formula  symmetry  system  functional  calculated bandgap [eV]
LaIrGeN  P4/nmm  (100) surface, 10.1 Å film  r2SCAN meta-GGA  0.00